Computed values

Ta2CTe2, sheet
functional: PBE+SOC
WF: 4.20 eV